First-principles data

Task: estimate the GGA-PBE result for the (010) surface of MgCd3O4 [Cm] (7.1 Å film).
Answer: mean nearest-neighbour (NN) spacing 2.051 angstrom, vertical distance between the film's topmost and bottommost nuclei 5.735 angstrom and separation of the closest pair of atoms 1.906 angstrom

Task: estimate the GGA-PBE result for the (11-20) facet of N2SnZn [R3m] (5.1 Å film).
Answer: mean nearest-neighbour (NN) spacing 1.982 angstrom, vertical distance between the film's topmost and bottommost nuclei 3.534 angstrom and separation of the closest pair of atoms 1.938 angstrom

Q: What does GGA-PBEsol give for the (100) facet of CaLi2 [I4/mmm] (9.5 Å film)?
A: The mean nearest-neighbour (NN) spacing is 3.175 angstrom, the vertical distance between the film's topmost and bottommost nuclei is 7.898 angstrom and the separation of the closest pair of atoms is 3.014 angstrom.

Task: estimate the rev-vdW-DF2 result for a two-dimensional crystal of CdCl2-type Cl2Co (2 layers).
Answer: mean nearest-neighbour (NN) spacing 2.415 angstrom, separation of the outermost nuclei along the surface normal 8.456 angstrom and average layer spacing d_avg 5.766 angstrom

Q: What does r2SCAN+D3(BJ) give for a two-dimensional crystal of 2H-S2Ta (2 layers)?
A: The mean nearest-neighbour (NN) spacing is 2.466 angstrom, the separation of the outermost nuclei along the surface normal is 9.168 angstrom and the average layer spacing d_avg is 6.061 angstrom.

Q: What does r²SCAN give for the (010) facet of ordered ThSi0.5Ge0.5 [Pmc21] (5.9 Å film)?
A: The mean nearest-neighbour (NN) spacing is 2.826 angstrom, the vertical distance between the film's topmost and bottommost nuclei is 4.109 angstrom and the separation of the closest pair of atoms is 2.693 angstrom.

Q: What does GGA-PBEsol give for the (111) facet of Cl6Cs2Hf [Fm-3m] (17.9 Å film)?
A: The mean nearest-neighbour (NN) spacing is 2.704 angstrom, the vertical distance between the film's topmost and bottommost nuclei is 14.84 angstrom and the separation of the closest pair of atoms is 2.436 angstrom.

Task: estimate the r2SCAN+D3(BJ) result for a sheet of tetragonal BiOBr [P4/nmm] (1 layer).
Answer: mean nearest-neighbour (NN) spacing 2.608 angstrom, separation of the outermost nuclei along the surface normal 5.700 angstrom and a-axis lattice constant 3.900 angstrom

Task: estimate the GGA-PBE result for the (110) surface of Sc2AlN3 [I4/mmm] (6.6 Å film).
Answer: mean nearest-neighbour (NN) spacing 2.065 angstrom, vertical distance between the film's topmost and bottommost nuclei 4.441 angstrom and separation of the closest pair of atoms 1.953 angstrom

Task: estimate the r²SCAN result for the (100) facet of PaSb2 [P4/nmm] (4.3 Å film).
Answer: mean nearest-neighbour (NN) spacing 3.045 angstrom, vertical distance between the film's topmost and bottommost nuclei 3.328 angstrom and separation of the closest pair of atoms 2.992 angstrom

Task: estimate the GGA-PBEsol result for the (110) surface of rutile GeO2 [P42/mnm] (12.5 Å film).
Answer: mean nearest-neighbour (NN) spacing 1.858 angstrom, vertical distance between the film's topmost and bottommost nuclei 12.04 angstrom and separation of the closest pair of atoms 1.812 angstrom

Task: estimate the GGA-PBEsol result for the (010) facet of HfO4Sn [P21/c] (9.6 Å film).
Answer: mean nearest-neighbour (NN) spacing 2.011 angstrom, vertical distance between the film's topmost and bottommost nuclei 9.228 angstrom and separation of the closest pair of atoms 1.969 angstrom